Simulation summary

4H-SiC [P63mc], Al on Si's site next to interstitial C, in its lowest form at each charge | r²SCAN (remark: not checked against measurements) | lowest principal elastic dipole moment at charge 0 (positive sign: defect expands the lattice) 11.6 eV | intermediate principal elastic dipole component, charge 0 (sign convention: positive = expansive) 14.2 eV | largest principal value of the elastic dipole tensor in charge state 0 (positive for lattice expansion) 34.0 eV
wurtzite zinc oxide [P63mc, #186], point defect Ag_Zn, ground-state configuration in each charge state | DD-r2SCAN (remark: not checked against measurements) | lowest principal elastic dipole moment at charge 0 (positive sign: defect expands the lattice) 4.7 eV | intermediate principal elastic dipole component, charge 0 (sign convention: positive = expansive) 7.9 eV | largest principal value of the elastic dipole tensor in charge state 0 (positive for lattice expansion) 7.9 eV
monoclinic gallium oxide, F_O-Fe_Ga complex, ground-state configuration in each charge state | DD-r2SCAN (remark: the supercell may bias an open shell's anisotropy; not checked against measurements) | lowest principal elastic dipole moment at charge 0 (positive sign: defect expands the lattice) 5.3 eV | intermediate principal elastic dipole component, charge 0 (sign convention: positive = expansive) 6.4 eV | largest principal value of the elastic dipole tensor in charge state 0 (positive for lattice expansion) 9.1 eV
silicon-I, Al_Si-Zn_Si complex, ground-state configuration in each charge state | DD-r2SCAN | algebraically smallest eigenvalue of Pij, the elastic dipole tensor, in the -1 charge state with EF at the valence-band edge (positive if the crystal expands) -5.1 eV | intermediate principal value of the elastic dipole tensor (positive = expansive) for charge state -1, Fermi level at the VBM 9.3 eV | maximum principal elastic dipole, charge -1, EF − E_VBM = 0 (positive for expansion) 9.3 eV
wurtzite gallium nitride, Mn_Ga-S_N complex, ground-state configuration in each charge state | r²SCAN (remark: the pair may not be bound; not checked against measurements) | algebraically smallest eigenvalue of Pij, the elastic dipole tensor, in the +2 charge state with EF at the valence-band edge (positive if the crystal expands) 7.6 eV | intermediate principal value of the elastic dipole tensor (positive = expansive) for charge state +2, Fermi level at the VBM 15.9 eV | maximum principal elastic dipole, charge +2, EF − E_VBM = 0 (positive for expansion) 22.4 eV
Cu2O (cuprous oxide) [Pn-3m, #224], Cl_O-Na_Cu complex, ground-state configuration in each charge state | HSEsol (remark: not checked against measurements) | algebraically smallest eigenvalue of Pij, the elastic dipole tensor, in the +1 charge state with EF at the valence-band edge (positive if the crystal expands) 20.1 eV | intermediate principal value of the elastic dipole tensor (positive = expansive) for charge state +1, Fermi level at the VBM 20.2 eV | maximum principal elastic dipole, charge +1, EF − E_VBM = 0 (positive for expansion) 21.9 eV
rhombohedral LaAlO3 [R-3c], N on O's site next to interstitial H, in its lowest form at each charge | HSE (remark: rough, as the host's stress is far from linear; not checked against measurements) | lowest principal elastic dipole moment at charge 0 (positive sign: defect expands the lattice) 2.6 eV | intermediate principal elastic dipole component, charge 0 (sign convention: positive = expansive) 6.0 eV | largest principal value of the elastic dipole tensor in charge state 0 (positive for lattice expansion) 10.8 eV
zinc-blende indium phosphide [F-43m, #216], point defect In_P, ground-state configuration in each charge state | DD-r2SCAN (remark: the spin is unsure) | lowest principal elastic dipole moment at charge 0 (positive sign: defect expands the lattice) 5.8 eV | intermediate principal elastic dipole component, charge 0 (sign convention: positive = expansive) 7.1 eV | largest principal value of the elastic dipole tensor in charge state 0 (positive for lattice expansion) 11.8 eV
MgO (magnesium oxide) [Fm-3m, #225], Ti_Mg-H_i complex, ground-state configuration in each charge state | DD-r2SCAN (remark: not checked against measurements) | algebraically smallest eigenvalue of Pij, the elastic dipole tensor, in the +1 charge state with EF at the valence-band edge (positive if the crystal expands) 2.7 eV | intermediate principal value of the elastic dipole tensor (positive = expansive) for charge state +1, Fermi level at the VBM 7.8 eV | maximum principal elastic dipole, charge +1, EF − E_VBM = 0 (positive for expansion) 7.8 eV
CuAu-I ordered InGaAs2, point defect Br_i, ordered alloy, lowest-energy configuration along the migration path | HSE (remark: not checked against measurements) | algebraically smallest eigenvalue of Pij, the elastic dipole tensor, in the -1 charge state with EF at the valence-band edge (positive if the crystal expands) 0.2 eV | intermediate principal value of the elastic dipole tensor (positive = expansive) for charge state -1, Fermi level at the VBM 8.2 eV | maximum principal elastic dipole, charge -1, EF − E_VBM = 0 (positive for expansion) 23.5 eV
zinc-blende GaP [F-43m], Cd on Ga's site next to Zn on Ga's site, in its lowest form at each charge | DD-r2SCAN (remark: the pair may not be bound; not checked against measurements) | algebraically smallest eigenvalue of Pij, the elastic dipole tensor, in the -2 charge state with EF at the valence-band edge (positive if the crystal expands) 4.8 eV | intermediate principal value of the elastic dipole tensor (positive = expansive) for charge state -2, Fermi level at the VBM 5.0 eV | maximum principal elastic dipole, charge -2, EF − E_VBM = 0 (positive for expansion) 5.3 eV
HfSiO4 (hafnium silicate) [I41/amd, #141], Ti_Hf-V_O complex, ground-state configuration in each charge state | r²SCAN (remark: not checked against measurements) | algebraically smallest eigenvalue of Pij, the elastic dipole tensor, in the +2 charge state with EF at the valence-band edge (positive if the crystal expands) -14.0 eV | intermediate principal value of the elastic dipole tensor (positive = expansive) for charge state +2, Fermi level at the VBM -5.9 eV | maximum principal elastic dipole, charge +2, EF − E_VBM = 0 (positive for expansion) 6.2 eV
cassiterite (tin dioxide), point defect Au_i, in the energetically most favorable arrangement on its migration route | r²SCAN (remark: not checked against measurements) | algebraically smallest eigenvalue of Pij, the elastic dipole tensor, in the +3 charge state with EF at the valence-band edge (positive if the crystal expands) 12.4 eV | intermediate principal value of the elastic dipole tensor (positive = expansive) for charge state +3, Fermi level at the VBM 20.6 eV | maximum principal elastic dipole, charge +3, EF − E_VBM = 0 (positive for expansion) 29.3 eV
CaF2 (calcium fluoride) [Fm-3m, #225], La_Ca-F_i complex, ground-state configuration in each charge state | r²SCAN (remark: the supercell may bias an open shell's anisotropy; not checked against measurements) | algebraically smallest eigenvalue of Pij, the elastic dipole tensor, in the +1 charge state with EF at the valence-band edge (positive if the crystal expands) 6.7 eV | intermediate principal value of the elastic dipole tensor (positive = expansive) for charge state +1, Fermi level at the VBM 9.8 eV | maximum principal elastic dipole, charge +1, EF − E_VBM = 0 (positive for expansion) 10.5 eV
wurtzite aluminum nitride [P63mc, #186], Ti_Al-Y_Al complex, ground-state configuration in each charge state | HSE (remark: not checked against measurements) | algebraically smallest eigenvalue of Pij, the elastic dipole tensor, in the +1 charge state with EF at the valence-band edge (positive if the crystal expands) 19.1 eV | intermediate principal value of the elastic dipole tensor (positive = expansive) for charge state +1, Fermi level at the VBM 19.3 eV | maximum principal elastic dipole, charge +1, EF − E_VBM = 0 (positive for expansion) 20.7 eV
monoclinic zirconia [P21/c, #14], Ta_Zr-Y_Zr complex, ground-state configuration in each charge state | DD-r2SCAN (remark: not checked against measurements) | lowest principal elastic dipole moment at charge 0 (positive sign: defect expands the lattice) 0.1 eV | intermediate principal elastic dipole component, charge 0 (sign convention: positive = expansive) 2.6 eV | largest principal value of the elastic dipole tensor in charge state 0 (positive for lattice expansion) 5.5 eV
cubic yttrium oxide, Al_Y-N_O complex, ground-state configuration in each charge state | r²SCAN (remark: not checked against measurements) | algebraically smallest eigenvalue of Pij, the elastic dipole tensor, in the -1 charge state with EF at the valence-band edge (positive if the crystal expands) -11.2 eV | intermediate principal value of the elastic dipole tensor (positive = expansive) for charge state -1, Fermi level at the VBM -9.7 eV | maximum principal elastic dipole, charge -1, EF − E_VBM = 0 (positive for expansion) -6.6 eV
alpha-alumina [R-3c, #167], N_O-Y_Al complex, ground-state configuration in each charge state | DD-r2SCAN (remark: the supercell may bias an open shell's anisotropy; not checked against measurements) | lowest principal elastic dipole moment at charge 0 (positive sign: defect expands the lattice) 18.6 eV | intermediate principal elastic dipole component, charge 0 (sign convention: positive = expansive) 30.6 eV | largest principal value of the elastic dipole tensor in charge state 0 (positive for lattice expansion) 31.2 eV
cubic gallium arsenide, Ga_As-Li_i complex, ground-state configuration in each charge state | HSE (remark: the spin is unsure) | algebraically smallest eigenvalue of Pij, the elastic dipole tensor, in the +1 charge state with EF at the valence-band edge (positive if the crystal expands) 1.6 eV | intermediate principal value of the elastic dipole tensor (positive = expansive) for charge state +1, Fermi level at the VBM 9.4 eV | maximum principal elastic dipole, charge +1, EF − E_VBM = 0 (positive for expansion) 10.9 eV
baddeleyite-type hafnium oxide, Sc_Hf-Y_Hf complex, ground-state configuration in each charge state | DD-r2SCAN (remark: not checked against measurements) | lowest principal elastic dipole moment at charge 0 (positive sign: defect expands the lattice) 6.1 eV | intermediate principal elastic dipole component, charge 0 (sign convention: positive = expansive) 10.9 eV | largest principal value of the elastic dipole tensor in charge state 0 (positive for lattice expansion) 17.0 eV
hexagonal lanthanum oxide, Al_La-Ge_La complex, ground-state configuration in each charge state | HSE (remark: not checked against measurements) | algebraically smallest eigenvalue of Pij, the elastic dipole tensor, in the -1 charge state with EF at the valence-band edge (positive if the crystal expands) -17.8 eV | intermediate principal value of the elastic dipole tensor (positive = expansive) for charge state -1, Fermi level at the VBM -12.3 eV | maximum principal elastic dipole, charge -1, EF − E_VBM = 0 (positive for expansion) 1.4 eV
diamond-cubic germanium, In_Ge-S_Ge complex, ground-state configuration in each charge state | r²SCAN | algebraically smallest eigenvalue of Pij, the elastic dipole tensor, in the -1 charge state with EF at the valence-band edge (positive if the crystal expands) 0.5 eV | intermediate principal value of the elastic dipole tensor (positive = expansive) for charge state -1, Fermi level at the VBM 3.2 eV | maximum principal elastic dipole, charge -1, EF − E_VBM = 0 (positive for expansion) 14.4 eV
rutile GeO2 [P42/mnm], As on Ge's site next to N on O's site, in its lowest form at each charge | r²SCAN (remark: not checked against measurements) | lowest principal elastic dipole moment at charge 0 (positive sign: defect expands the lattice) 0.6 eV | intermediate principal elastic dipole component, charge 0 (sign convention: positive = expansive) 1.0 eV | largest principal value of the elastic dipole tensor in charge state 0 (positive for lattice expansion) 2.0 eV
sinoite (disilicon dinitride oxide), point defect Be_i, in the energetically most favorable arrangement on its migration route | HSE (remark: a rival form or path lies close; not checked against measurements) | algebraically smallest eigenvalue of Pij, the elastic dipole tensor, in the +2 charge state with EF at the valence-band edge (positive if the crystal expands) -10.1 eV | intermediate principal value of the elastic dipole tensor (positive = expansive) for charge state +2, Fermi level at the VBM -1.5 eV | maximum principal elastic dipole, charge +2, EF − E_VBM = 0 (positive for expansion) 1.0 eV
alpha-quartz silica, As_Si-C_O complex, ground-state configuration in each charge state | r²SCAN (remark: the supercell may bias an open shell's anisotropy; not checked against measurements) | lowest principal elastic dipole moment at charge 0 (positive sign: defect expands the lattice) -4.7 eV | intermediate principal elastic dipole component, charge 0 (sign convention: positive = expansive) 8.3 eV | largest principal value of the elastic dipole tensor in charge state 0 (positive for lattice expansion) 15.1 eV
HfZrO4 [Pc], Al on Hf's site next to W on Hf's site, an ordered alloy, in its lowest form at each charge | r²SCAN (remark: not checked against measurements) | algebraically smallest eigenvalue of Pij, the elastic dipole tensor, in the +1 charge state with EF at the valence-band edge (positive if the crystal expands) -16.4 eV | intermediate principal value of the elastic dipole tensor (positive = expansive) for charge state +1, Fermi level at the VBM -14.0 eV | maximum principal elastic dipole, charge +1, EF − E_VBM = 0 (positive for expansion) 0.2 eV
bixbyite indium oxide, Zn_In-H_i complex, ground-state configuration in each charge state | DD-r2SCAN (remark: not checked against measurements) | lowest principal elastic dipole moment at charge 0 (positive sign: defect expands the lattice) -4.5 eV | intermediate principal elastic dipole component, charge 0 (sign convention: positive = expansive) -2.2 eV | largest principal value of the elastic dipole tensor in charge state 0 (positive for lattice expansion) 1.2 eV
α-beryllium oxide, Li_Be-Li_Be complex, ground-state configuration in each charge state | HSEsol (remark: not checked against measurements) | lowest principal elastic dipole moment at charge 0 (positive sign: defect expands the lattice) 4.8 eV | intermediate principal elastic dipole component, charge 0 (sign convention: positive = expansive) 20.1 eV | largest principal value of the elastic dipole tensor in charge state 0 (positive for lattice expansion) 23.5 eV